Compound & Space group & System & Functional & Unpaired electron count at charge +1 & Unpaired electron count at charge 0 & Unpaired electron count at charge -1 \\
\hline
Be$_{2}$Si$_{2}$AsP$_{3}$ & C2 & oxygen-for-phosphorus substitution (OP), site 2b at 0 0.23 0.5 & r2SCAN with HSE06 band edges & 0.00 & 1 & 0.00 \\